Simulation summary

Compound & Symmetry & Case & Method & Result \\
\hline
AlB2-type magnesium diboride (10$\bar{1}$1) & - & 8.5 Å film & r²SCAN & electronic DOS in a window of about ±0.2 eV centered on the Fermi energy 0.234 states/eV per atom \\
GaInLaY & - & thin (110)-oriented layer, about 8 Å thick & r²SCAN & electronic DOS in a window of about ±0.2 eV centered on the Fermi energy 1.092 states/eV per atom \\
Al$_{2}$Rh & P$\bar{6}$2m & - & HSE06 & electronic DOS in a window of about ±0.2 eV centered on the Fermi energy 0.213 states/eV per atom \\
MoO$_{4}$Ta (100) & Cmmm & 6.9 Å film & PBEsol & electronic DOS in a window of about ±0.2 eV centered on the Fermi energy 0.734 states/eV per atom \\
Si2Te & Cmcm & - & r²SCAN & electronic DOS in a window of about ±0.2 eV centered on the Fermi energy 0.080 states/eV per atom \\
Pd$_{2}$RuSc$_{3}$ (101) & P4/mmm & 9.2 Å film & vdW-DF3-opt2 & electronic DOS in a window of about ±0.2 eV centered on the Fermi energy 0.658 states/eV per atom \\
Al$_{2}$CuPd (110) & Fm$\bar{3}$m & 12.7 Å film & r²SCAN & electronic DOS in a window of about ±0.2 eV centered on the Fermi energy 0.279 states/eV per atom \\
Co$_{2}$NiRh (11$\bar{2}$0) & P3m1 & 7.7 Å film & r²SCAN & electronic DOS in a window of about ±0.2 eV centered on the Fermi energy 0.936 states/eV per atom; spin polarization near E$_{F}$ -58.75 %; largest atomic spin magnetic moment 2.117 μ_B \\